Relaxed structures from a DFT study of C on Si's site at the Si core of the basal 30° Shockley partial in SiC (P63mc)

They can include metastable forms and reference structures, such as a clean host or a free molecule. Learned potentials proposed many of the starting structures, and made any amorphous part.

The defect in the perfect supercell (C449Si447, charge -2), relaxed in r2SCAN:
896
Lattice="18.6574 -20.1532 -1.5388 18.6574 20.1532 1.5388 0 0 12.3107" pbc="T T T"
Si 17.78 -17.687 -0.016
C 17.777 -15.776 -0.017
Si 15.998 -15.132 -0.006
Si 21.315 -15.132 -0.006
C 15.996 -13.239 -0.001
C 21.319 -13.239 -0.003
Si 14.219 -12.603 0
Si 19.545 -12.604 -0.001
Si 24.876 -12.598 0
C 14.219 -10.707 0.003
C 19.547 -10.708 0.003
C 24.878 -10.703 0.003
Si 10.663 -10.078 0.003
Si 15.995 -10.082 0.002
Si 21.323 -10.082 0.002
Si 26.655 -10.078 0.003
C 10.661 -8.189 0
C 15.993 -8.192 0
C 21.323 -8.192 0
C 26.654 -8.189 0
Si 7.106 -7.556 0
Si 12.438 -7.559 0
Si 17.769 -7.561 0
Si 23.1 -7.56 0
Si 28.431 -7.558 0
C 7.102 -5.661 -0.004
C 12.435 -5.664 -0.003
C 17.767 -5.666 -0.004
C 23.098 -5.665 -0.003
C 28.43 -5.663 -0.003
Si 5.325 -5.035 -0.003
Si 10.658 -5.04 -0.003
Si 15.99 -5.041 -0.003
Si 21.321 -5.041 -0.003
Si 26.653 -5.039 -0.003
Si 31.985 -5.037 -0.003
C 10.658 -3.151 0
C 15.991 -3.152 0
C 21.323 -3.152 0
C 26.656 -3.151 0
C 5.325 -3.148 0
C 31.99 -3.15 0
Si 3.55 -2.512 0
Si 8.88 -2.519 0
Si 14.214 -2.52 0
Si 19.546 -2.52 0
Si 24.879 -2.52 0
Si 30.214 -2.519 0
C 3.556 -0.621 0.003
C 8.881 -0.625 0.003
C 14.215 -0.625 0.003
C 19.548 -0.626 0.003
C 24.882 -0.625 0.003
C 30.222 -0.625 0.003
C 35.743 -0.556 0.003
C 0.001 0.003 0.002
Si 5.328 0.001 0.002
Si 10.659 -0.001 0.002
Si 15.992 -0.001 0.002
Si 21.326 -0.001 0.003
Si 26.66 -0.001 0.003
Si 32.002 0 0.002
C 0.79 -0.557 1.37
C 18.658 -18.268 1.54
Si 20.433 -17.64 1.538
C 15.106 -15.744 1.534
C 20.433 -15.747 1.537
Si 18.656 -15.132 1.53
C 13.328 -13.23 1.538
C 18.656 -13.24 1.535
C 23.986 -13.23 1.538
Si 16.882 -12.603 1.538
Si 22.209 -12.603 1.537
C 11.553 -10.703 1.542
C 16.883 -10.707 1.542
C 22.212 -10.707 1.541
Si 13.329 -10.08 1.541
Si 18.659 -10.082 1.541
Si 23.989 -10.08 1.541
C 7.995 -8.188 1.539
C 13.327 -8.191 1.539
C 18.658 -8.193 1.539
C 23.988 -8.191 1.539
C 29.32 -8.188 1.539
Si 9.772 -7.558 1.538
Si 15.104 -7.561 1.538
Si 20.434 -7.561 1.538
Si 25.765 -7.559 1.539
C 9.768 -5.663 1.535
C 15.101 -5.665 1.535
C 20.432 -5.666 1.535
C 25.764 -5.664 1.535
C 31.096 -5.662 1.535
Si 7.991 -5.038 1.536
Si 13.324 -5.04 1.536
Si 18.656 -5.041 1.536
Si 23.987 -5.04 1.536
Si 29.32 -5.039 1.536
C 13.324 -3.151 1.539
C 18.657 -3.152 1.539
C 23.99 -3.151 1.539
C 29.323 -3.15 1.538
C 7.991 -3.15 1.538
Si 6.214 -2.518 1.539
Si 11.547 -2.52 1.539
Si 16.88 -2.521 1.539
Si 22.213 -2.52 1.539
Si 27.546 -2.519 1.539
Si 32.886 -2.516 1.533
C 6.214 -0.624 1.541
C 11.548 -0.625 1.542
C 16.882 -0.626 1.542
C 22.215 -0.626 1.542
C 27.551 -0.625 1.541
C 32.914 -0.624 1.524
Si 2.624 0.007 1.504
Si 7.992 -0.001 1.542
Si 13.326 -0.001 1.542
Si 18.659 -0.001 1.542
Si 23.992 -0.001 1.541
Si 29.329 -0.001 1.54
Si 34.706 0.007 1.526
C 2.664 1.886 1.538
C 7.993 1.887 1.539
C 13.325 1.888 1.539
C 18.658 1.888 1.539
C 23.99 1.888 1.539
C 29.323 1.887 1.539
C 34.653 1.886 1.539
Si 4.438 2.517 1.536
Si 9.77 2.518 1.539
Si 15.102 2.519 1.539
Si 20.435 2.518 1.539
Si 25.767 2.518 1.539
Si 31.1 2.517 1.538
C 4.437 4.41 1.534
C 9.769 4.413 1.536
C 15.101 4.414 1.536
C 20.432 4.414 1.535
C 25.764 4.413 1.535
C 31.096 4.412 1.535
Si 7.992 5.037 1.536
Si 13.324 5.038 1.536
Si 18.655 5.038 1.536
Si 23.987 5.038 1.536
Si 29.319 5.036 1.536
C 7.995 6.925 1.539
C 13.326 6.927 1.539
C 18.657 6.927 1.539
C 23.988 6.927 1.538
C 29.32 6.925 1.538
Si 11.549 7.558 1.539
Si 16.88 7.558 1.539
Si 22.212 7.558 1.539
Si 27.543 7.557 1.539
C 11.552 9.453 1.542
C 16.883 9.453 1.542
C 22.213 9.453 1.542
C 27.544 9.452 1.542
Si 13.329 10.078 1.542
Si 18.659 10.078 1.542
Si 23.989 10.078 1.541
C 13.329 11.967 1.539
C 18.658 11.967 1.539
C 23.986 11.968 1.539
Si 15.106 12.599 1.538
Si 20.435 12.597 1.538
C 15.105 14.495 1.535
C 20.432 14.491 1.535
Si 18.656 15.107 1.536
C 18.658 16.982 1.539
Si 16.924 17.668 1.539
Si 37.304 0.006 3.033
Si 19.525 17.667 3.042
Si 17.77 -17.639 3.077
C 17.768 -15.745 3.073
Si 15.993 -15.119 3.074
Si 21.32 -15.119 3.075
C 15.993 -13.231 3.077
C 21.321 -13.232 3.077
Si 14.216 -12.598 3.078
Si 19.544 -12.603 3.076
Si 24.875 -12.597 3.078
C 14.217 -10.704 3.081
C 19.547 -10.708 3.08
C 24.878 -10.703 3.081
Si 10.663 -10.078 3.08
Si 15.994 -10.081 3.08
Si 21.323 -10.082 3.079
Si 26.655 -10.078 3.08
C 10.661 -8.189 3.078
C 15.993 -8.192 3.078
C 21.323 -8.193 3.078
C 26.654 -8.189 3.078
Si 7.106 -7.556 3.077
Si 12.438 -7.559 3.077
Si 17.769 -7.561 3.077
Si 23.1 -7.56 3.077
Si 28.431 -7.557 3.077
C 7.102 -5.661 3.074
C 12.435 -5.664 3.074
C 17.767 -5.665 3.074
C 23.098 -5.665 3.074
C 28.43 -5.663 3.074
Si 5.324 -5.036 3.074
Si 10.657 -5.039 3.075
Si 15.99 -5.041 3.075
Si 21.321 -5.041 3.075
Si 26.654 -5.039 3.075
Si 31.987 -5.035 3.073
C 10.657 -3.151 3.077
C 15.991 -3.152 3.078
C 21.323 -3.152 3.078
C 26.656 -3.151 3.077
C 5.321 -3.147 3.075
C 31.992 -3.146 3.073
Si 3.541 -2.516 3.073
Si 8.88 -2.519 3.078
Si 14.213 -2.52 3.078
Si 19.546 -2.521 3.078
Si 24.879 -2.52 3.078
Si 30.215 -2.518 3.075
C 3.517 -0.623 3.06
C 8.88 -0.625 3.081
C 14.215 -0.625 3.081
C 19.549 -0.626 3.081
C 24.883 -0.625 3.081
C 30.226 -0.624 3.075
C 35.54 -0.621 3.084
Si 5.31 -0.001 3.07
Si 10.658 -0.001 3.08
Si 15.992 -0.001 3.08
Si 21.326 -0.001 3.08
Si 26.66 -0.001 3.08
Si 32.008 -0.001 3.071
C 5.324 1.886 3.076
C 10.658 1.887 3.078
C 15.991 1.888 3.078
C 21.324 1.888 3.078
C 26.657 1.888 3.078
C 31.991 1.886 3.076
Si 7.103 2.517 3.077
Si 12.436 2.518 3.078
Si 17.768 2.519 3.078
Si 23.101 2.518 3.078
Si 28.434 2.518 3.077
Si 33.767 2.516 3.077
C 7.102 4.412 3.074
C 12.434 4.413 3.074
C 17.766 4.414 3.074
C 23.099 4.413 3.074
C 28.431 4.413 3.074
Si 5.326 5.035 3.074
Si 10.658 5.037 3.075
Si 15.99 5.038 3.075
Si 21.322 5.038 3.075
Si 26.654 5.037 3.075
Si 31.986 5.035 3.074
C 10.66 6.926 3.078
C 15.992 6.927 3.078
C 21.323 6.927 3.077
C 26.654 6.926 3.077
Si 8.884 7.557 3.078
Si 14.215 7.558 3.078
Si 19.546 7.558 3.078
Si 24.877 7.558 3.078
Si 30.209 7.556 3.078
C 8.886 9.451 3.081
C 14.217 9.453 3.081
C 19.548 9.453 3.081
C 24.878 9.453 3.08
Si 10.663 10.077 3.08
Si 15.994 10.078 3.08
Si 21.324 10.078 3.08
Si 26.655 10.077 3.08
C 15.993 11.967 3.078
C 21.322 11.966 3.078
Si 12.44 12.597 3.077
Si 17.769 12.597 3.078
Si 23.097 12.6 3.077
C 17.768 14.491 3.074
C 23.091 14.497 3.074
Si 15.997 15.126 3.07
Si 21.314 15.125 3.073
C 16.006 17.021 3.068
C 21.307 17.02 3.072
C 18.659 -18.268 4.617
Si 20.433 -17.636 4.616
C 15.104 -15.741 4.613
C 20.432 -15.743 4.613
Si 18.656 -15.12 4.614
C 13.328 -13.229 4.616
C 18.656 -13.232 4.616
C 23.986 -13.229 4.616
Si 16.881 -12.6 4.617
Si 22.21 -12.599 4.617
C 11.552 -10.703 4.62
C 16.882 -10.705 4.62
C 22.212 -10.705 4.62
Si 13.329 -10.079 4.619
Si 18.659 -10.082 4.619
Si 23.989 -10.079 4.619
C 7.995 -8.188 4.617
C 13.327 -8.19 4.617
C 18.658 -8.193 4.617
C 23.989 -8.19 4.617
C 29.321 -8.188 4.617
Si 9.772 -7.558 4.616
Si 15.104 -7.561 4.616
Si 20.434 -7.561 4.616
Si 25.765 -7.559 4.616
C 9.768 -5.663 4.613
C 15.101 -5.665 4.613
C 20.433 -5.666 4.613
C 25.765 -5.664 4.613
C 31.098 -5.66 4.612
Si 7.991 -5.038 4.613
Si 13.324 -5.04 4.614
Si 18.656 -5.041 4.614
Si 23.988 -5.04 4.614
Si 29.32 -5.038 4.613
C 13.324 -3.151 4.616
C 18.657 -3.152 4.616
C 23.99 -3.151 4.616
C 7.989 -3.149 4.615
C 29.324 -3.149 4.615
Si 6.21 -2.518 4.615
Si 11.546 -2.52 4.617
Si 16.88 -2.52 4.617
Si 22.213 -2.52 4.617
Si 27.547 -2.519 4.616
Si 32.877 -2.517 4.616
C 0.885 -0.623 4.592
C 6.203 -0.624 4.614
C 11.547 -0.625 4.62
C 16.882 -0.626 4.62
C 22.216 -0.626 4.62
C 27.552 -0.625 4.618
C 32.88 -0.624 4.619
Si 2.657 0 4.613
Si 7.986 -0.001 4.616
Si 13.325 -0.001 4.62
Si 18.659 -0.001 4.619
Si 23.993 -0.001 4.619
Si 29.331 -0.001 4.616
Si 34.655 0.001 4.62
C 2.663 1.887 4.616
C 7.991 1.887 4.616
C 13.325 1.887 4.617
C 18.658 1.888 4.617
C 23.991 1.888 4.617
C 29.324 1.887 4.616
C 34.652 1.887 4.617
Si 4.439 2.518 4.616
Si 9.769 2.518 4.616
Si 15.102 2.518 4.616
Si 20.435 2.518 4.616
Si 25.768 2.518 4.616
Si 31.101 2.516 4.615
C 4.439 4.412 4.613
C 9.768 4.413 4.613
C 15.1 4.414 4.613
C 20.432 4.414 4.613
C 25.765 4.413 4.613
C 31.097 4.411 4.612
Si 7.992 5.036 4.613
Si 13.324 5.038 4.614
Si 18.655 5.038 4.614
Si 23.988 5.037 4.614
Si 29.32 5.036 4.613
C 7.994 6.925 4.616
C 13.326 6.927 4.617
C 18.657 6.927 4.616
C 23.988 6.926 4.616
C 29.32 6.925 4.616
Si 11.549 7.558 4.617
Si 16.88 7.559 4.617
Si 22.212 7.558 4.617
Si 27.543 7.557 4.617
C 11.552 9.453 4.62
C 16.883 9.454 4.62
C 22.213 9.453 4.62
C 27.544 9.452 4.619
Si 13.329 10.078 4.619
Si 18.659 10.078 4.619
Si 23.989 10.078 4.619
C 13.329 11.967 4.617
C 18.658 11.967 4.617
C 23.987 11.967 4.616
Si 15.106 12.601 4.614
Si 20.434 12.599 4.615
C 15.107 14.498 4.609
C 20.432 14.495 4.612
Si 18.658 15.126 4.608
C 18.661 17.021 4.604
Si 16.883 17.642 4.616
C 17.771 14.499 6.149
Si 19.546 17.638 6.148
Si 17.77 -17.639 6.156
C 17.768 -15.745 6.153
Si 15.992 -15.119 6.153
Si 21.32 -15.119 6.153
C 15.992 -13.231 6.155
C 21.321 -13.232 6.156
Si 14.216 -12.598 6.156
Si 19.544 -12.603 6.157
Si 24.875 -12.597 6.156
C 14.217 -10.704 6.158
C 19.547 -10.708 6.159
C 24.878 -10.703 6.159
Si 10.663 -10.078 6.158
Si 15.994 -10.081 6.158
Si 21.323 -10.082 6.159
Si 26.655 -10.078 6.158
C 10.661 -8.189 6.156
C 15.993 -8.192 6.156
C 21.323 -8.193 6.156
C 26.655 -8.189 6.156
Si 7.106 -7.557 6.155
Si 12.438 -7.559 6.155
Si 17.769 -7.561 6.155
Si 23.1 -7.56 6.155
Si 28.432 -7.557 6.155
C 7.103 -5.662 6.152
C 12.434 -5.664 6.152
C 17.767 -5.666 6.152
C 23.098 -5.665 6.152
C 28.431 -5.662 6.152
Si 5.326 -5.038 6.152
Si 10.657 -5.039 6.152
Si 15.99 -5.041 6.152
Si 21.322 -5.041 6.152
Si 26.654 -5.039 6.153
Si 31.986 -5.037 6.153
C 10.656 -3.15 6.155
C 15.991 -3.152 6.155
C 21.323 -3.152 6.155
C 26.658 -3.15 6.155
C 5.325 -3.15 6.155
C 31.989 -3.149 6.155
Si 3.548 -2.519 6.155
Si 8.878 -2.519 6.156
Si 14.213 -2.52 6.156
Si 19.546 -2.52 6.156
Si 24.88 -2.52 6.156
Si 30.212 -2.519 6.156
C 3.543 -0.624 6.158
C 8.874 -0.625 6.158
C 14.215 -0.625 6.158
C 19.549 -0.626 6.158
C 24.884 -0.625 6.159
C 30.215 -0.625 6.158
C 35.541 -0.624 6.158
Si -0.001 -0.001 6.158
Si 5.321 -0.001 6.157
Si 10.655 -0.001 6.158
Si 15.992 -0.001 6.158
Si 21.326 -0.001 6.158
Si 26.662 -0.001 6.158
Si 31.991 0 6.158
C 5.326 1.887 6.155
C 10.657 1.887 6.156
C 15.991 1.888 6.156
C 21.324 1.888 6.156
C 26.658 1.887 6.156
C 31.988 1.887 6.156
Si 7.103 2.518 6.155
Si 12.435 2.518 6.155
Si 17.768 2.519 6.155
Si 23.101 2.518 6.155
Si 28.435 2.517 6.155
Si 33.764 2.518 6.155
C 7.103 4.412 6.152
C 12.434 4.413 6.152
C 17.766 4.414 6.152
C 23.099 4.414 6.152
C 28.431 4.412 6.152
Si 5.327 5.036 6.152
Si 10.657 5.037 6.153
Si 15.99 5.038 6.152
Si 21.322 5.038 6.152
Si 26.654 5.037 6.152
Si 31.985 5.035 6.152
C 10.66 6.926 6.155
C 15.992 6.927 6.155
C 21.323 6.927 6.155
C 26.655 6.926 6.155
Si 8.883 7.557 6.156
Si 14.215 7.559 6.156
Si 19.546 7.559 6.156
Si 24.877 7.558 6.155
Si 30.208 7.556 6.156
C 8.886 9.451 6.159
C 14.218 9.454 6.158
C 19.548 9.454 6.159
C 24.878 9.453 6.158
Si 10.663 10.077 6.158
Si 15.994 10.08 6.158
Si 21.324 10.078 6.158
Si 26.655 10.076 6.158
C 15.994 11.97 6.155
C 21.322 11.967 6.155
Si 12.44 12.597 6.155
Si 17.771 12.601 6.154
Si 23.099 12.597 6.155
C 23.096 14.491 6.152
Si 15.994 15.119 6.151
Si 21.32 15.116 6.152
C 15.996 17.007 6.154
C 21.319 17.003 6.154
C 18.658 -18.268 7.693
Si 20.433 -17.64 7.694
C 15.106 -15.744 7.692
C 20.433 -15.747 7.689
Si 18.656 -15.132 7.697
C 13.328 -13.23 7.694
C 18.656 -13.24 7.697
C 23.986 -13.23 7.695
Si 16.881 -12.603 7.695
Si 22.209 -12.603 7.697
C 11.552 -10.703 7.697
C 16.883 -10.707 7.698
C 22.212 -10.707 7.698
Si 13.329 -10.08 7.697
Si 18.659 -10.082 7.697
Si 23.989 -10.08 7.697
C 7.995 -8.188 7.695
C 13.327 -8.191 7.695
C 18.658 -8.193 7.695
C 23.988 -8.191 7.695
C 29.321 -8.188 7.695
Si 9.772 -7.558 7.694
Si 15.104 -7.56 7.694
Si 20.434 -7.561 7.694
Si 25.765 -7.559 7.694
C 9.768 -5.663 7.691
C 15.101 -5.665 7.691
C 20.432 -5.666 7.691
C 25.765 -5.664 7.691
C 31.098 -5.661 7.692
Si 7.991 -5.038 7.692
Si 13.324 -5.04 7.691
Si 18.656 -5.041 7.691
Si 23.988 -5.04 7.691
Si 29.32 -5.038 7.692
C 13.324 -3.151 7.694
C 18.657 -3.152 7.694
C 23.99 -3.151 7.694
C 7.989 -3.149 7.694
C 29.324 -3.149 7.695
Si 6.21 -2.519 7.696
Si 11.546 -2.52 7.694
Si 16.88 -2.521 7.694
Si 22.213 -2.52 7.694
Si 27.547 -2.519 7.695
Si 32.877 -2.517 7.695
C 0.885 -0.623 7.724
C 6.203 -0.624 7.702
C 11.547 -0.625 7.696
C 16.882 -0.626 7.697
C 22.216 -0.626 7.697
C 27.552 -0.625 7.699
C 32.88 -0.624 7.698
Si 2.657 0 7.703
Si 7.986 -0.001 7.699
Si 13.325 -0.001 7.696
Si 18.659 -0.001 7.697
Si 23.993 -0.001 7.697
Si 29.331 -0.001 7.7
Si 34.655 0.001 7.696
C 2.663 1.887 7.695
C 7.991 1.887 7.695
C 13.325 1.888 7.694
C 18.658 1.888 7.695
C 23.991 1.888 7.694
C 29.324 1.887 7.696
C 34.652 1.887 7.694
Si 4.439 2.518 7.694
Si 9.768 2.518 7.694
Si 15.102 2.519 7.694
Si 20.435 2.519 7.694
Si 25.768 2.518 7.694
Si 31.101 2.516 7.695
C 4.439 4.412 7.691
C 9.768 4.413 7.691
C 15.1 4.414 7.691
C 20.432 4.414 7.691
C 25.765 4.413 7.691
C 31.097 4.411 7.691
Si 7.992 5.036 7.692
Si 13.324 5.038 7.691
Si 18.655 5.038 7.691
Si 23.988 5.038 7.691
Si 29.32 5.036 7.691
C 7.994 6.925 7.694
C 13.326 6.927 7.694
C 18.657 6.927 7.694
C 23.988 6.927 7.694
C 29.32 6.925 7.694
Si 11.549 7.558 7.694
Si 16.88 7.559 7.694
Si 22.212 7.558 7.694
Si 27.543 7.557 7.695
C 11.552 9.453 7.697
C 16.882 9.454 7.697
C 22.213 9.453 7.697
C 27.544 9.452 7.697
Si 13.329 10.078 7.697
Si 18.659 10.079 7.697
Si 23.989 10.077 7.697
C 13.329 11.967 7.695
C 18.657 11.969 7.695
C 23.987 11.966 7.694
Si 15.105 12.599 7.694
Si 20.434 12.598 7.694
C 15.105 14.494 7.691
C 20.432 14.493 7.691
Si 18.658 15.12 7.691
C 18.66 17.01 7.694
Si 16.883 17.637 7.695
Si 17.78 -17.687 9.249
C 17.776 -15.776 9.243
Si 15.998 -15.132 9.233
Si 21.315 -15.132 9.234
C 15.996 -13.239 9.233
C 21.319 -13.239 9.236
Si 14.219 -12.602 9.234
Si 19.545 -12.604 9.234
Si 24.876 -12.598 9.234
C 14.219 -10.707 9.236
C 19.547 -10.708 9.236
C 24.878 -10.703 9.236
Si 10.663 -10.078 9.236
Si 15.995 -10.082 9.236
Si 21.324 -10.082 9.236
Si 26.655 -10.078 9.236
C 10.661 -8.189 9.233
C 15.993 -8.192 9.233
C 21.323 -8.192 9.234
C 26.655 -8.189 9.233
Si 7.106 -7.556 9.233
Si 12.438 -7.56 9.233
Si 17.769 -7.561 9.233
Si 23.1 -7.56 9.233
Si 28.431 -7.557 9.233
C 7.102 -5.661 9.23
C 12.435 -5.664 9.23
C 17.767 -5.665 9.229
C 23.098 -5.665 9.229
C 28.43 -5.663 9.23
Si 5.324 -5.036 9.23
Si 10.657 -5.04 9.23
Si 15.99 -5.041 9.23
Si 21.321 -5.041 9.23
Si 26.654 -5.039 9.23
Si 31.987 -5.035 9.232
C 10.657 -3.151 9.233
C 15.991 -3.152 9.233
C 21.323 -3.152 9.233
C 26.656 -3.151 9.233
C 5.321 -3.147 9.234
C 31.992 -3.146 9.237
Si 3.541 -2.516 9.238
Si 8.88 -2.519 9.233
Si 14.213 -2.52 9.233
Si 19.546 -2.52 9.233
Si 24.879 -2.52 9.233
Si 30.215 -2.518 9.236
C 8.88 -0.625 9.235
C 14.215 -0.625 9.236
C 19.549 -0.626 9.236
C 24.883 -0.625 9.236
C 30.226 -0.624 9.242
C 35.54 -0.621 9.232
Si 5.31 -0.001 9.245
Si 10.658 -0.001 9.235
Si 15.992 -0.001 9.235
Si 21.326 -0.001 9.236
Si 26.66 -0.001 9.236
Si 32.008 -0.001 9.245
C 5.324 1.886 9.235
C 10.658 1.887 9.233
C 15.991 1.888 9.233
C 21.324 1.888 9.233
C 26.657 1.888 9.234
C 31.991 1.886 9.236
Si 7.103 2.517 9.233
Si 12.436 2.518 9.233
Si 17.768 2.519 9.233
Si 23.101 2.518 9.233
Si 28.434 2.518 9.233
Si 33.767 2.516 9.233
C 7.102 4.412 9.23
C 12.434 4.413 9.23
C 17.766 4.414 9.229
C 23.098 4.413 9.229
C 28.431 4.413 9.23
Si 5.326 5.035 9.231
Si 10.658 5.037 9.23
Si 15.99 5.038 9.23
Si 21.322 5.038 9.23
Si 26.654 5.037 9.23
Si 31.986 5.035 9.231
C 10.66 6.926 9.233
C 15.992 6.927 9.233
C 21.323 6.927 9.233
C 26.654 6.926 9.233
Si 8.884 7.557 9.233
Si 14.215 7.559 9.233
Si 19.546 7.559 9.233
Si 24.877 7.558 9.233
Si 30.209 7.556 9.234
C 8.886 9.451 9.236
C 14.218 9.454 9.236
C 19.548 9.454 9.236
C 24.878 9.453 9.236
Si 10.663 10.077 9.236
Si 15.994 10.08 9.236
Si 21.324 10.078 9.236
Si 26.655 10.076 9.236
C 15.994 11.97 9.234
C 21.322 11.967 9.234
Si 12.44 12.597 9.233
Si 17.771 12.601 9.234
Si 23.099 12.597 9.233
C 17.771 14.499 9.232
C 23.096 14.491 9.23
Si 15.994 15.119 9.232
Si 21.32 15.116 9.23
C 15.996 17.007 9.234
C 21.319 17.003 9.234
Si 19.546 17.638 9.241
C 3.517 -0.624 9.256
Si 37.304 0.006 9.283
C 18.658 -18.47 10.772
Si 20.415 -17.686 10.771
C 20.416 -15.775 10.769
C 15.102 -15.747 10.768
Si 18.656 -15.129 10.769
C 13.329 -13.231 10.772
C 18.657 -13.238 10.772
C 23.987 -13.23 10.772
Si 16.882 -12.604 10.772
Si 22.209 -12.603 10.772
C 11.553 -10.703 10.775
C 16.883 -10.708 10.775
C 22.212 -10.707 10.775
Si 13.33 -10.081 10.774
Si 18.659 -10.082 10.774
Si 23.989 -10.08 10.774
C 7.995 -8.188 10.772
C 13.327 -8.191 10.772
C 18.658 -8.193 10.772
C 23.988 -8.191 10.772
C 29.32 -8.188 10.772
Si 9.772 -7.558 10.772
Si 15.104 -7.561 10.772
Si 20.434 -7.561 10.772
Si 25.765 -7.559 10.772
C 9.768 -5.663 10.769
C 15.101 -5.665 10.768
C 20.432 -5.666 10.768
C 25.764 -5.664 10.768
C 31.096 -5.662 10.769
Si 7.991 -5.038 10.769
Si 13.324 -5.04 10.769
Si 18.656 -5.041 10.769
Si 23.987 -5.04 10.769
Si 29.32 -5.039 10.769
C 13.324 -3.151 10.771
C 18.657 -3.152 10.771
C 23.99 -3.151 10.771
C 29.323 -3.15 10.772
C 7.991 -3.15 10.772
Si 6.214 -2.518 10.772
Si 11.547 -2.52 10.772
Si 16.88 -2.52 10.772
Si 22.213 -2.52 10.772
Si 27.546 -2.519 10.772
Si 32.886 -2.516 10.778
C 6.214 -0.624 10.775
C 11.548 -0.625 10.774
C 16.882 -0.626 10.775
C 22.215 -0.626 10.775
C 27.551 -0.625 10.775
C 32.915 -0.624 10.793
Si 2.625 0.006 10.81
Si 7.992 -0.001 10.774
Si 13.326 -0.001 10.774
Si 18.659 -0.001 10.774
Si 23.992 -0.001 10.775
Si 29.329 -0.001 10.776
Si 34.706 0.007 10.79
C 2.664 1.886 10.772
C 7.993 1.887 10.772
C 13.325 1.888 10.772
C 18.658 1.888 10.772
C 23.99 1.888 10.772
C 29.323 1.887 10.773
C 34.653 1.886 10.772
Si 4.438 2.516 10.774
Si 9.77 2.518 10.772
Si 15.102 2.519 10.772
Si 20.435 2.518 10.772
Si 25.767 2.518 10.772
Si 31.1 2.517 10.772
C 4.437 4.41 10.77
C 9.769 4.413 10.769
C 15.101 4.414 10.768
C 20.432 4.414 10.768
C 25.764 4.413 10.768
C 31.096 4.412 10.768
Si 7.992 5.037 10.769
Si 13.324 5.038 10.769
Si 18.655 5.038 10.769
Si 23.988 5.038 10.769
Si 29.319 5.036 10.769
C 7.995 6.925 10.772
C 13.326 6.927 10.771
C 18.657 6.927 10.771
C 23.988 6.927 10.771
C 29.32 6.925 10.772
Si 11.55 7.558 10.772
Si 16.88 7.559 10.772
Si 22.212 7.558 10.772
Si 27.543 7.557 10.772
C 11.552 9.453 10.775
C 16.883 9.454 10.775
C 22.213 9.453 10.775
C 27.544 9.452 10.775
Si 13.329 10.078 10.775
Si 18.659 10.078 10.774
Si 23.989 10.078 10.775
C 13.329 11.967 10.773
C 18.658 11.967 10.772
C 23.987 11.967 10.773
Si 15.106 12.601 10.773
Si 20.433 12.599 10.772
C 15.106 14.498 10.772
C 20.431 14.495 10.77
Si 18.658 15.126 10.775
C 18.661 17.021 10.784
Si 16.883 17.642 10.773
C 0.79 -0.557 10.946
C 5.329 1.887 12.311
C 10.659 1.888 12.311
C 15.991 1.888 12.311
C 21.324 1.888 12.311
C 26.657 1.888 12.311
C 31.989 1.887 12.311
Si 7.105 2.518 12.31
Si 12.436 2.518 12.31
Si 17.768 2.519 12.31
Si 23.101 2.518 12.31
Si 28.434 2.518 12.31
Si 33.765 2.514 12.31
C 7.104 4.412 12.307
C 12.435 4.413 12.307
C 17.766 4.414 12.307
C 23.098 4.413 12.307
C 28.43 4.413 12.307
Si 5.326 5.035 12.308
Si 10.658 5.037 12.308
Si 15.99 5.038 12.308
Si 21.321 5.038 12.308
Si 26.653 5.037 12.308
Si 31.985 5.034 12.308
C 10.66 6.926 12.31
C 15.992 6.927 12.31
C 21.323 6.927 12.31
C 26.654 6.926 12.31
Si 8.884 7.557 12.311
Si 14.215 7.558 12.311
Si 19.546 7.558 12.311
Si 24.877 7.558 12.311
Si 30.209 7.555 12.311
C 8.886 9.451 12.314
C 14.217 9.453 12.314
C 19.548 9.453 12.314
C 24.878 9.453 12.314
Si 10.663 10.077 12.313
Si 15.994 10.078 12.313
Si 21.324 10.078 12.313
Si 26.655 10.077 12.313
C 15.993 11.967 12.311
C 21.322 11.966 12.311
Si 12.44 12.597 12.311
Si 17.769 12.597 12.31
Si 23.097 12.6 12.31
C 17.768 14.491 12.307
C 23.091 14.497 12.307
Si 15.997 15.126 12.312
Si 21.314 15.125 12.309
C 16.006 17.02 12.32
C 21.307 17.02 12.315
Si 19.525 17.667 12.346
